gas-phase reaction InCl2(OPh) → InCl2 + OPh by PBE0-D3(BJ) -> d(In-O) to the leaving ligand in the reactant 1.974 Å, total Mayer-Wiberg bond order to the leaving ligand 0.73, reciprocal of the compliance constant of the bond that breaks 290 N/m, q$_{Bader}$(leaving ligand) in the reactant -0.61 e, electronic dissociation energy to unrelaxed fragments 242 kJ/mol
gas-phase reaction InF2(OH) → InF2 + OH by PBE0-D3(BJ) -> d(In-O) to the leaving ligand in the reactant 1.956 Å, total Mayer-Wiberg bond order to the leaving ligand 0.86, reciprocal of the compliance constant of the bond that breaks 333 N/m, q$_{Bader}$(leaving ligand) in the reactant -0.57 e, electronic dissociation energy to unrelaxed fragments 330 kJ/mol